Simulation summary

r²SCAN+rVV10 run on α-cristobalite SiO2(101) carrying 4.9 Q3 silanols per nm², with 0.6 OH per nm² exchanged for F, 1.63 nm² cell (remark: from a provisional projection) finished: mean F-Si ICOHP for added F bonded to 1 Si = -8.96 eV, mean BO(F–Si) by ICOBI, added F bonded to 1 Si = 0.66